{"compound": "O0.6Y0.4 glass", "system": "B_i, site-averaged", "method": "HSE06", "remark": "this method failed its lab check; a learned potential made the glass; the carrier often lies away from the defect", "(2+/3+) thermodynamic transition level above the valence band edge [eV]": 4.15, "(2+/3+) thermodynamic transition level below the conduction band edge [eV]": 1.05, "(+/2+) thermodynamic transition level above the valence band edge [eV]": 3.68, "(+/2+) thermodynamic transition level below the conduction band edge [eV]": 1.51}
{"compound": "O0.6Al0.4 glass", "system": "As_O, site-averaged", "method": "r2SCAN", "remark": "the same calculation in HSE06 failed its lab check; a learned potential made the glass", "(0/+) thermodynamic transition level above the valence band edge [eV]": 2.11, "(-/0) thermodynamic transition level above the valence band edge [eV]": 2.45, "(-/+) thermodynamic transition level above the valence band edge [eV]": 2.28}
{"compound": "O0.4545Hf0.1818Si0.1818N0.1818 glass", "system": "Al_Si, site-averaged", "method": "r2SCAN", "remark": "the same calculation in HSE06 failed its lab check in oxides; a learned potential made the glass", "(-/0) thermodynamic transition level above the valence band edge [eV]": 0.45}
{"compound": "amorphous Ga2O3", "system": "interstitial N, mean over sites", "method": "r2SCAN", "remark": "the same calculation in HSE06 failed its lab check; a learned potential made the glass", "(3-/-) thermodynamic transition level above the valence band edge [eV]": 1.97, "(3-/0) thermodynamic transition level above the valence band edge [eV]": 1.96, "(3-/+) thermodynamic transition level above the valence band edge [eV]": 1.81}
{"compound": "O0.6667Te0.3333 glass", "system": "Hf_Te, site-averaged", "method": "r2SCAN", "remark": "the same calculation in HSE06 failed its lab check; a learned potential made the glass", "(0/+) thermodynamic transition level above the valence band edge [eV]": 0.31, "(-/0) thermodynamic transition level above the valence band edge [eV]": 2.24}
{"compound": "O0.7143Ta0.2857 glass", "system": "Si_O, site-averaged", "method": "HSE06", "remark": "this method failed its lab check; a learned potential made the glass", "(2-/-) thermodynamic transition level above the valence band edge [eV]": 4.34, "(2-/-) thermodynamic transition level below the conduction band edge [eV]": 0.54, "(0/2+) thermodynamic transition level above the valence band edge [eV]": 3.96, "(0/2+) thermodynamic transition level below the conduction band edge [eV]": 0.92, "(2-/0) thermodynamic transition level above the valence band edge [eV]": 4.40, "(2-/0) thermodynamic transition level below the conduction band edge [eV]": 0.49}
{"compound": "O0.4545Si0.3636N0.1818 glass", "system": "holes trapped by the film itself, site-averaged", "method": "HSE06", "remark": "this method failed its lab check in oxides; a learned potential made the glass; HSE06 spreads holes too much in silica", "(0/+) thermodynamic transition level above the valence band edge [eV]": 0.21, "(0/+) thermodynamic transition level below the conduction band edge [eV]": 5.24}
{"compound": "amorphous Sc2O3", "system": "interstitial C, mean over sites", "method": "HSE06", "remark": "this method failed its lab check; a learned potential made the glass", "(-/+) thermodynamic transition level above the valence band edge [eV]": 3.49, "(-/+) thermodynamic transition level below the conduction band edge [eV]": 1.99, "(2-/0) thermodynamic transition level above the valence band edge [eV]": 3.60, "(2-/0) thermodynamic transition level below the conduction band edge [eV]": 1.88, "(4-/2-) thermodynamic transition level above the valence band edge [eV]": 4.10, "(4-/2-) thermodynamic transition level below the conduction band edge [eV]": 1.38}